With r2SCAN+SOC, we obtain for Sc4Mo4Sn3Ge (I4mm) a volume of 19.6 Å³ per atom.